DFT results

HfCo4Zn8 (C2/m), neutral Co-on-Zn antisite (12-fold site), 26-atom cell by HSE06 => D(E) averaged from about 0.4 eV below to about 0.4 eV above E$_{F}$ 0.292 states/eV per atom, spin polarisation of the electronic states near the Fermi level 6.39 %, net magnetic moment of the simulation cell (spin only) 15.57 Bohr magnetons, maximum site-projected spin moment 2.064 Bohr magnetons
Mn2Au9Ag (P4/mmm) by PBEsol (remark: not the ground state) => unit-cell parameter a 4.069 Å, cell parameter along the c axis 12.04 Å